First-principles data

Calculations on p-type carriers in GaSrGeH (P3m1) with HSE06 + spin-orbit coupling yield a thermopower S with 1e+18 carriers/cm³ at 900 K of 526 μV K⁻¹, a thermopower S with 1e+19 carriers/cm³ at 900 K of 388 μV K⁻¹, a thermopower S with 1e+20 carriers/cm³ at 900 K of 213 μV K⁻¹ and a thermopower S with 1e+21 carriers/cm³ at 900 K of 92 μV K⁻¹.

Calculations on AlRbF₄ (P4/mmm) with hybrid DFT (HSE06) yield an ε∞ of 1.97, a refraction index of 1.40, an optical anisotropy Δn of 0.012, a below-bandgap Fresnel reflectance of 0.028 and an electronic polarizability αe of 4.89 Å³ per formula unit.

Calculations on β-Hf₂O₉P₂ with DFT (r2SCAN) yield a Hf rms displacement from equilibrium along a, ⟨u_a²⟩^(1/2), at 298 K of 0.059 Å, an rms vibrational amplitude of Hf in the b direction at 298 K of 0.052 Å, a root mean square atomic displacement (Hf, ∥ c, 298 K) of 0.057 Å, a P rms displacement from equilibrium along a, ⟨u_a²⟩^(1/2), at 298 K of 0.063 Å, an rms vibrational amplitude of P in the b direction at 298 K of 0.056 Å and a root mean square atomic displacement (P, ∥ c, 298 K) of 0.054 Å.

Calculations on Ba₃P₂S₈ (R-3m) with r2SCAN+rVV10 (remark: has imaginary modes) yield a largest imaginary phonon frequency of -35 1/cm, a max. phonon frequency of 606 1/cm and a maximum ωLO(Γ) of 606 1/cm.

With r2SCAN+U and HSE06, we obtain for Ti₂VO₇P (P1) (remark: signs depend on the cell's orientation) a piezoelectric charge coefficient d11 of 1.1 pC/N, a piezoelectric charge coefficient d12 of -2.5 pC/N, a piezoelectric charge coefficient d13 of 1.0 pC/N, a piezoelectric charge coefficient d14 of -0.6 pC/N, a piezoelectric charge coefficient d15 of 6.2 pC/N and a piezoelectric charge coefficient d16 of 5.9 pC/N.

With DFT (r2SCAN), we obtain for Al₃Ga₂O₈ (C2/m) a percent a-axis strain at 1% volumetric strain of 0.32, a relative change in lattice constant b (%) for a volume expansion of 1% of 0.31 and a percent expansion of the c axis for 1% volume expansion of 0.31.

Calculations on TeO₂ (P-1) with r2SCAN+rVV10 yield a gravimetric heat capacity at constant volume (298 K) of 0.370 kJ/(kg K).

Calculations on NbAg₃Te₂Se₂ (Cmm2) (at 600 kelvin) with r2SCAN+rVV10 yield a lattice thermal conductivity along the a axis within a single 100 nm grain of 0.58 W/(m·K), a b-axis κph within one 100 nm crystallite of 0.62 W/(m·K) and a lattice thermal conductivity κL of an individual 100 nm crystallite along the c axis of 0.60 W/(m·K).

With DFT (r2SCAN), we obtain for ScYO₂S (P4mm) (at 600 kelvin) a lattice thermal conductivity along the a axis within a single 100 nm grain of 6.0 W/(m·K), a b-axis κph within one 100 nm crystallite of 6.0 W/(m·K) and a lattice thermal conductivity κL of an individual 100 nm crystallite along the c axis of 2.7 W/(m·K).

Calculations on TeSeF (P-1) with r2SCAN+rVV10 (remark: may be too low, without LO-TO splitting) yield a max. phonon frequency of 347 1/cm.

With DFT (r2SCAN), we obtain for Al₃Ir (P6₃/mmc) a pressure coefficient dω/dp of the highest optical phonon of 4.0 cm-1/GPa, a Grüneisen parameter of the highest-frequency mode of 1.57, a minimum mode Grüneisen parameter γ_min (ω ≥ 50 cm-1) of 0.0 and a B of 165 GPa.

With DFT (r2SCAN), we obtain for TaYO₄ (P2₁/c) a per-axis rms displacement of Y atoms from equilibrium at 298 K of 0.073 Å, a per-axis rms displacement of Ta atoms from equilibrium at 298 K of 0.060 Å and a per-axis rms displacement of O atoms from equilibrium at 298 K of 0.081 Å.

Calculations on InNi₂Ti₂Sb (I-42d) with HSE06 + spin-orbit coupling yield an intrinsic Seebeck coefficient along the a axis at 300 K of -387 μV K⁻¹, an intrinsic Seebeck coefficient along the a axis at 600 K of -186 μV K⁻¹, an intrinsic Seebeck coefficient along the a axis at 900 K of -145 μV K⁻¹, an undoped thermopower at 300 K with ∇T along c of -345 μV K⁻¹, an undoped thermopower at 600 K with ∇T along c of -237 μV K⁻¹ and an undoped thermopower at 900 K with ∇T along c of -194 μV K⁻¹.

With DFT (r2SCAN), we obtain for Mg₂BN₂Br (C2/c) a per-axis rms displacement of Mg atoms from equilibrium at 0 K of 0.058 Å, a per-axis rms displacement of B atoms from equilibrium at 0 K of 0.059 Å, a per-axis rms displacement of N atoms from equilibrium at 0 K of 0.057 Å and a per-axis rms displacement of Br atoms from equilibrium at 0 K of 0.050 Å.

With DFT (r2SCAN), we obtain for Zn5TeSe4 (I-4m2) an average on-site force constant of Zn of 95 N/m, an average on-site force constant of Te of 142 N/m and an average on-site force constant of Se of 134 N/m.

With r2SCAN+rVV10, we obtain for ZnCaBaSb₂ (Cmc2₁) (remark: without LO-TO splitting) an ω_max(Γ) of 232 1/cm.